a 6-atom Cu cluster on α-cristobalite SiO2(101) with 4.9 Cl per nm² (unreacted with the surface) was studied in rev-vdW-DF2 (remark: the same calculation in r2SCAN+rVV10 missed its lab check; the flat form isn't level), where its energy of the heaped or upright form less the flat-lying form equals -0.30 eV. Ru6 cluster adsorbed on the bare TiN(111) surface with Ti termination (unreacted on the surface) was studied in DFT-PBEsol (remark: the same calculation in r2SCAN+rVV10 missed its lab check; a much lower form may have been missed; a larger cell may hold a lower, longer shape; the slab's magnetism may be an artefact; the heaped form may be barely stable, or a saddle), where its energy of the heaped or upright form less the flat-lying form equals 5.09 eV.